## reactant complex of the gas-phase reaction Hf(MeCp)2(CH3)2 + Si(OH)(CH3)(OSiH3)2 → Hf(OSi(CH3)(OSiH3)2)(MeCp)(CH3)2 + MeCpH, singlet; second reactant: a molecular model of a silanol beside a methyl; surface modeled: a low-k organosilicate; MeCpH: 1-methylcyclopentadiene
PW6B95-D3(BJ)//ωB97X-D3(BJ) results
remark: not checked against measurements
relative enthalpy ΔH at 298 K (isolated reactants taken as zero): -33.7 kJ mol⁻¹

## product complex for the gas-phase protonolysis reaction Pt(OH)F5 + H2O → Pt(OH)2F4 + HF, S = 1
PBE0-D3(BJ)//ωB97X-D3(BJ) results
remark: not checked against measurements; strong spin-orbit coupling is left out
relative enthalpy ΔH at 298 K (isolated reactants taken as zero): -79.1 kJ mol⁻¹

## initial complex of WO(CH3)3F with Al(CH3)3 on the gas-phase ligand-exchange pathway to WO(CH3)4 + Al(CH3)2F, spin multiplicity 1
ωB97M-V//ωB97X-D3(BJ) results
remark: not checked against measurements
relative enthalpy ΔH at 298 K (isolated reactants taken as zero): -82.3 kJ mol⁻¹

## the reactant complex of the gas-phase protolysis NbBr5 + HN(CH3)2 → Nb(N(CH3)2)Br4 + HBr, singlet
r2SCAN-D4//ωB97X-D3(BJ) results
remark: not checked against measurements
relative enthalpy ΔH at 298 K (isolated reactants taken as zero): -105.0 kJ mol⁻¹